GGA-PBEsol predicts that the (100) surface of CuInTe2 (Pmn21) (6.6 Å film) has a surface energy of 0.33 J/m2.
PET-OMat-S (machine-learned potential) predicts that the (111) facet of Se (Pm-3m) (6.4 Å thick film) has a surface energy of 0.57 J/m2. When Se (P3121) is measured, the mean surface energy is 0.291 J/m² (sessile drop).
PET-OMat-S (machine-learned potential) gives the (110) facet of Cu<sub>4</sub>Ni (I4/m) (4.0 Å thick film) a surface energy of 1.82 J/m2.
MACE-MPA-0 (machine-learned potential) predicts that the (100) surface of TiCo (Pnma) (13.0 Å film) has a surface energy of 2.29 J/m2.
LDA gives NaZnAsO4(100) surface (I-4) (10.2 Å thin film) (remark: doubtful: it includes the strain energy of another functional's geometry) a surface energy of 0.78 J/m2.
HSE12s predicts that the (11-20) surface of Hf3ZrN3 (R3m) (6.4 Å film) (remark: doubtful: it includes the strain energy of another functional's geometry) has a surface energy of 2.53 J/m2.
HSE gives the (110) facet of FeIn<sub>4</sub>Ir<sub>5</sub> (P4/mmm) (8.5 Å thick film) (remark: doubtful: it includes the strain energy of another functional's geometry) a surface energy of 1.72 J/m2.
GGA-PBEsol gives the (100) facet of As<sub>2</sub>CsNaPt (Cmcm) (13.6 Å thick film) a surface energy of 0.34 J/m2.
r²SCAN predicts that the (110) facet of MoNb<sub>2</sub>V (Fm-3m) (6.7 Å thick film) has a surface energy of 2.56 J/m2.
GGA-PBEsol predicts that the (11-20) facet of C<sub>3</sub>W<sub>2</sub>Zr<sub>2</sub> (R-3m) (4.7 Å thick film) has a surface energy of 3.36 J/m2.
GGA-PBEsol predicts that the (001) facet of GaH<sub>2</sub>K (Cmcm) (18.0 Å thick film) has a surface energy of 0.63 J/m2.
TM gives the (001) facet of MoPd<sub>12</sub> (Im-3) (7.3 Å thick film) (remark: doubtful: it includes the strain energy of another functional's geometry) a surface energy of 2.19 J/m2.